Simulation summary

Formula & Case & Functional & Remark & Result \\
\hline
amorphous In-Ga oxide (In:Ga = 1:5) & hydroxyl's O at interstitial H (charge +1) & LAK with a full core hole on r2SCAN geometries & such values missed their lab check; a learned potential made the glass; some sites include a lasting rearrangement of the glass & first-moment (centroid) shift ΔE of the O K-edge absorption versus the same atom in the defect-free host, mean for the 9 sites coordinated to 1 In and 1 Ga 0.97 eV; first-moment (centroid) shift ΔE of the O K-edge absorption versus the same atom in the defect-free host, mean for the 4 sites coordinated to 1 In and 2 Ga 0.85 eV \\
amorphous InZnO_x (In/Zn = 1/3) & O atom (of those within 4 Å) whose 1s level changes most at an O vacancy (charge 0) & r2SCAN with a full core hole & such values missed their lab check; a learned potential made the glass; most sites may ionize in a larger cell; some sites aren't minima in HSE06; some sites include a lasting rearrangement of the glass & change in centroid energy of an atom's O K-edge absorption on introducing the defect, average of 27 sites -0.04 eV; ΔE$_{centroid}$ (O K-edge XAS, same atom with defect minus without, min over 27 sites) -0.55 eV; shift in the centre of gravity of the O K-edge absorption with respect to the same atom in the absence of the defect, maximum across 27 sites 0.13 eV; O K-edge XAS centroid shift std. dev. (1σ, 27 sites) 0.16 eV; first-moment (centroid) shift ΔE of the O K-edge absorption versus the same atom in the defect-free host, mean for the 3 sites coordinated to 2 In and 2 Zn -0.16 eV; first-moment (centroid) shift ΔE of the O K-edge absorption versus the same atom in the defect-free host, mean for the 4 sites coordinated to 3 In and 1 Zn -0.02 eV \\
InGaZnO$_4$ in the amorphous phase & hydroxyl's O at interstitial H (charge +1) & r2SCAN with half a core hole & such values missed their lab check; a learned potential made the glass; some sites aren't minima in HSE06; some sites include a lasting rearrangement of the glass & first-moment (centroid) shift ΔE of the O K-edge absorption versus the same atom in the defect-free host, mean for the 12 sites coordinated to 1 In and 2 Zn 1.38 eV \\
amorphous InZnO_x (In/Zn = 1/1) & O atom (of those within 4 Å) whose 1s level changes most at an O vacancy (charge +2) & r2SCAN with a full core hole & such values missed their lab check; a learned potential made the glass; some sites aren't minima in HSE06; some sites include a lasting rearrangement of the glass & first-moment (centroid) shift ΔE of the O K-edge absorption versus the same atom in the defect-free host, mean for the 8 sites coordinated to 3 In and 1 Zn -0.13 eV; first-moment (centroid) shift ΔE of the O K-edge absorption versus the same atom in the defect-free host, mean for the 6 sites coordinated to 1 In and 3 Zn 0.01 eV \\
amorphous In-Ga-Zn oxide (In:Ga:Zn = 2:3:1) & hydroxyl's O at interstitial H (charge +1) & r2SCAN with a full core hole & such values missed their lab check; a learned potential made the glass; some sites aren't minima in HSE06; some sites include a lasting rearrangement of the glass & change in centroid energy of an atom's O K-edge absorption on introducing the defect, average of 34 sites 0.93 eV; ΔE$_{centroid}$ (O K-edge XAS, same atom with defect minus without, min over 34 sites) 0.42 eV; shift in the centre of gravity of the O K-edge absorption with respect to the same atom in the absence of the defect, maximum across 34 sites 1.58 eV; O K-edge XAS centroid shift std. dev. (1σ, 34 sites) 0.28 eV; O K-edge XAS centroid shift versus the same atom in the defect-free cell, averaged over 4 sites with 2 Ga neighbours 0.92 eV; first-moment (centroid) shift ΔE of the O K-edge absorption versus the same atom in the defect-free host, mean for the 3 sites coordinated to 2 In and 1 Zn 1.11 eV \\